Q: What does r²SCAN give for KIOF4 (Pm, #6)?
A: The magnetic moment is 0.00 μB per atom.

Task: estimate the BEEF-vdW against the same mixture result for cesium tetrabromopalladate(II) (P4/mmm, #123) (compare: mixture).
Answer: BEEF-vdW decomposition energy ΔE_d (compound minus competing-phase mixture) -49 meV per atom

Task: estimate the r2SCAN+U result for Li2FeO3 (Cc, #9).
Answer: site magnetic moment (max.) 3.34 μB, μ_0M_s 0.00 T and E(lowest non-FM order) − E(FM) -14.4 meV per magnetic atom

Q: What does r²SCAN give for MnCoB8 (P2/m, #10)?
A: The E_form is -0.13 eV/atom.

Q: What does r²SCAN give for ilmenite-type zinc metatitanate?
A: The magnetic moment is 0.00 μB per atom.

Task: estimate the r²SCAN result for KTaB2O6 (Pmn21, #31).
Answer: E_form -2.77 eV/atom

Task: estimate the r2SCAN+rVV10 result for KAuBr2 (Pnma, #62).
Answer: magnetic moment 0.00 μB per atom

Task: estimate the PBEsol+DMFT at 600 K with a fixed double counting result for CuNi3Sn2S8 (Imm2).
Answer: magnetic-ion contribution to the states at the poorer edge of the DMFT gap (0 if there is no gap or a wide band sets it) 0.0 %

Q: What does r²SCAN give for Cs2TlSbI6 (C2/m, #12)?
A: The magnetic moment is 0.00 μB per atom.

Task: estimate the r²SCAN result for scheelite-type ytterbium arsenate.
Answer: volumetric mass density 7.65 g cm⁻³, energy relative to competing phases -248 meV per atom and energy of cohesion 5.11 eV/atom

Task: estimate the HSE result for Ra2BaMoO6 (I4/m).
Answer: theoretical smallest direct gap 3.53 eV

Q: What does GGA-PBE give for Co4Pt (Pnma)?
A: The V/N is 12.0 Å3/atom.

Q: What does HSE give for AgAuSe3 (P21/m, #11)?
A: The theoretical band-gap energy is 0.00 eV.

Task: estimate the r2SCAN+rVV10 result for NaAuI2 (P-42m, #111).
Answer: E_form -0.68 eV/atom

Q: What does GGA-PBE give for CsAgNd2Te4 (Cmcm)?
A: The V/N is 37.0 Å3/atom.

Task: estimate the r2SCAN+rVV10 result for TlGaSe2 (I4/mcm).
Answer: magnetic moment 0.00 μB per atom

Task: estimate the r²SCAN result for NaTlF2 (P4/mmm, #123).
Answer: magnetic moment 0.00 μB per atom

Task: estimate the r²SCAN result for La2CuAgSb4 (P-4m2).
Answer: volumetric mass density 7.46 g cm⁻³, energy relative to competing phases 21 meV per atom, energy of cohesion 3.92 eV/atom and density of states at the Fermi energy 0.22 per eV per atom

Task: estimate the r²SCAN result for LaMnSb (P4/nmm, #129).
Answer: V/N 25.9 Å3/atom

Q: What does r²SCAN give for Th2OsSi3 (Imm2, #44)?
A: The V/N is 20.7 Å3/atom.

Task: estimate the r²SCAN result for ordered Cs0.5K0.5TaO3 (C2/m, #12).
Answer: magnetic moment 0.00 μB per atom

Task: estimate the HSE result for ScSbO3 (P63mc, #186).
Answer: theoretical band-gap energy 3.80 eV

Task: estimate the r²SCAN result for Zr5BeIn3 (P63/mcm, #193).
Answer: lowest plasma frequency ω_p along any direction 1.57 eV, largest principal plasma frequency 3.85 eV, r.m.s. velocity on the Fermi surface 2.15 10⁵ m/s, product of bulk resistivity and electron mean free path 18.1 10⁻¹⁶ Ω m², ρλ along the best axis 8.6 10⁻¹⁶ Ω m² and resistivity scaling figure of merit ρ_0 × λ (worst axis) 40.1 10⁻¹⁶ Ω m²

Task: estimate the r²SCAN result for Lu3InO6 (R3, #146).
Answer: V/N 13.4 Å3/atom